Calculations on the gas-phase ligand exchange Pt(CH3)3Cp + Zn(C2H5)2 → Pt(C2H5)(CH3)2Cp + Zn(C2H5)(CH3) with PBE0-D3(BJ) on a saddle from the learned potential OrbMol-v2 (remark: not checked against measurements; DFT didn't confirm this saddle) yield an electronic energy of the transition state for step 1 of 2 on the singlet pathway relative to the separated reactants of 145.5 kJ/mol.
Calculations on the gas-phase protolysis Ti(N(CH3)2)3Cp + HCl → Ti(N(CH3)2)3Cl + CpH with r2SCAN-D4 on a saddle from the learned potential OrbMol-v2 (remark: not checked against measurements; DFT didn't confirm this saddle) yield a singlet TS electronic energy with respect to the isolated reactants of 71.4 kJ/mol.
Calculations on the gas-phase oxidative addition RuH2(PF3)3 + HI → RuH3I(PF3)3 with PBE0-D3(BJ) on a saddle from the learned potential OrbMol-v2 (remark: not checked against measurements; DFT didn't confirm this saddle) yield an electronic energy of the transition state for step 2 of 2 on the singlet pathway relative to the separated reactants of -84.0 kJ/mol.
Calculations on the gas-phase oxidative addition CuCp + CH4 → CuH(CH3)Cp with PBE0-D3(BJ) on a saddle from the learned potential OrbMol-v2 (remark: not checked against measurements; DFT didn't confirm this saddle) yield a relative electronic energy of the TS, triplet path, referenced to infinitely separated reactants of 284.2 kJ/mol.
With PW6B95-D3(BJ) on a saddle from the learned potential OrbMol-v2, we obtain for the gas-phase reaction Ru(C2H5)Cp(CO)2 + SiH3NHSiH3 → Ru(N(SiH3)2)Cp(CO)2 + C2H6 (second reactant: a molecular model of an imide bridge; surface modeled: silicon nitride) (remark: not checked against measurements; DFT didn't confirm this saddle) an electronic energy of the transition state for step 2 of 2 on the singlet pathway relative to the separated reactants of 178.6 kJ/mol.
With PBE0-D3(BJ) on a saddle from the learned potential OrbMol-v2, we obtain for the protonolysis reaction SiHCl3(g) + CH3C(O)OH(g) → SiHCl2OC(CH3)(O)(g) + HCl(g) (remark: not checked against measurements; DFT didn't confirm this saddle) a singlet TS electronic energy with respect to the isolated reactants of 34.8 kJ/mol.